Computed values

According to r2SCAN, the Lu-Zr-Os-Cu compound LuZrOsCu (P4/nmm) has a density of 11.89 g cm⁻³, an E_hull (compound itself excluded from the hull) of 100 meV per atom, an energy of cohesion of 5.86 eV/atom and an electronic DOS g(EF) of 0.67 per eV per atom.
According to PBE, BaCaSc₂O₅ (barium calcium scandium oxide) (P4/mmm) has a magnetization M of 0.00 μ_B/atom.
According to r2SCAN, La3Lu4Th4 (I4/mmm) has a V/N of 32.2 Å³/atom.
According to r2SCAN+rVV10, SrSbO₂Cl (Cmmm) has a density of 4.77 g cm⁻³, an E_hull (compound itself excluded from the hull) of 80 meV per atom and an energy of cohesion of 4.66 eV/atom.
According to r2SCAN, ErMo₂Si₂C (P4/mmm) has a density of 7.68 g cm⁻³, an E_hull (compound itself excluded from the hull) of 110 meV per atom and an electronic DOS g(EF) of 0.46 per eV per atom.
At the PBE level, LuRh4B4 (P42/nmc) shows a ΔHf of -0.57 eV/atom.
According to r2SCAN+U, Na-ordered gamma-NaCo₂O₄ has a magnetization M of 0.00 μ_B/atom.
At the r2SCAN level, NaB₄CN₃ (Cmcm) shows a shear modulus μ of 68 GPa and a tensile modulus of 167 GPa.